We ran GGA-PBEsol on TaN [P-62m] (remark: without LO-TO splitting) and found that its highest-frequency Γ mode without LO–TO splitting is 704 cm-1.

We ran GGA-PBEsol on CaMnS2O8 [C2/m] and found that its volume is 13 Å3/atom.

When YNi2GeAs [I4mm] (lattice fixed to that of YNi2GeP) is calculated with HSE (remark: without LO-TO splitting), the highest-frequency Γ mode without LO–TO splitting is 293 cm-1.

We ran SCAN on PdAl4Si [R-3m] (remark: doubtful: it includes the strain energy of another functional's geometry) and found that its formation energy per atom is -0.4 eV atom⁻¹.

We ran r²SCAN on Hf6ZnAg5 [Cmm2] and found that its volume is 19 Å3/atom.

When HfNbTi2C4 [P2/m] is calculated with GGA-PBEsol, the electrical resistivity at 300 K is 16 μΩ cm.

When Ga5PAsSb3 [R3m] (under biaxial strain of -1.6% in the (10-10) plane) is calculated with PET-OMAD-S (machine-learned potential), the volume is 25 Å3/atom.

When MoGeO2 [R-3m] (-3% [11-20] uniaxial strain, lateral dimensions fixed) is calculated with r²SCAN, the average Fermi velocity is 6.663 10⁵ m/s and the uniaxial stress (+ tensile, − compressive) is -8.932 GPa.

When CdInSbSe [R3m] is calculated with HSE, the calculated direct gap Eg,dir is 0.422 eV.

When CuMo5 [Cmmm] is calculated with HSE, the formation energy per atom is 0.3 eV atom⁻¹.

When BaAuZn2 [R3m] is calculated with PET-OMAD-S (machine-learned potential), the bulk modulus is 48 GPa.

When BiScS3 [P2_1/m] is calculated with GGA-PBEsol, the εs is 27.